First-principles data

GGA-PBEsol run on BaSr3Cl4Br4 in #107 finished: transverse elastic wave velocity in the polycrystal = 1.784 km/s, Debye temperature (elastic) = 189.9 K
GGA-PBEsol run on SrMgSe4 in #23 finished: transverse elastic wave velocity in the polycrystal = 2.205 km/s, Debye temperature (elastic) = 250.7 K